Calculated properties

otherwise clean A-face InP(111) in the 2×2 reconstruction, reaction H2(g) + CH3* → H* + CH4(g) (exchange with a surface group; the molecule's H atom bonds to the surface group's C atom, and the rest of the molecule stays on the surface) at a surface In atom, next to an H-covered P atom, in-plane cell area 1.80 nm² | r2SCAN+rVV10 | TS distance between the H and C atoms that become bonded: 1.49 Å | d(H–H) at the TS (bond cleaved): 0.97 Å | R(In-C) in the transition-state geometry, bond broken: 2.42 Å | lower bound on ν_imag at the transition state: 1025 cm^-1
wurtzite ZnO(10-10), hydroxylated with 3.0 nm⁻² terminal OH, 3.0 nm⁻² bridging OH and 3.0 nm⁻² H₂O, reaction O-H* + MgCp2 → O-Mg(C5H5)* + CpH (first ligand exchange), surface cell area 1.34 nm² | r2SCAN+rVV10 (remark: other bonds change too) | TS distance between the H and C atoms that become bonded: 1.43 Å | TS distance between the Mg and O atoms that become bonded: 1.96 Å | R(O-H) in the transition-state geometry, bond broken: 1.23 Å | TS bond length r(Mg–C), shortest of 5 bonds broken in the reaction: 2.45 Å | TS bond length r(Mg–C), longest of 5 bonds broken in the reaction: 3.51 Å | lower bound on ν_imag at the transition state: 1030 cm^-1
hydroxylated Al₂O₃(0001) of the α phase, with 15.3 bridging OH groups per nm², reaction O-ZnEt* + H2O → O-Zn(OH)* + C2H6 (co-reactant's ligand exchange; following O-H* + ZnEt2 → O-ZnEt* + C2H6; the grafted Zn is bonded to one O and two OH of the surface), 1.37 nm² surface cell | r2SCAN+rVV10 (remark: the reference surface relaxed to a lower form) | saddle-point distance R(H···C) of the bond formed in the reaction: 1.41 Å | saddle-point distance R(Zn···O) of the bond formed in the reaction: 2.10 Å | saddle-point distance R(O···H) of the bond broken in the reaction: 1.29 Å | saddle-point distance R(Zn···C) of the bond broken in the reaction: 2.15 Å | lower bound on the magnitude of the TS imaginary frequency: 1303 cm^-1
otherwise clean InN(10-10) surface, reaction NH3(g) + C2H5* → NH2* + C2H6(g) (exchange with a surface group; the molecule's H atom bonds to the surface group's C atom, and the rest of the molecule stays on the surface) at a surface In atom, next to an H-covered N atom, in-plane cell area 1.61 nm² | r2SCAN+rVV10 | TS distance between the H and C atoms that become bonded: 1.33 Å | R(N-H) in the transition-state geometry, bond broken: 1.48 Å | R(In-C) in the transition-state geometry, bond broken: 2.44 Å | lower bound on ν_imag at the transition state: 1182 cm^-1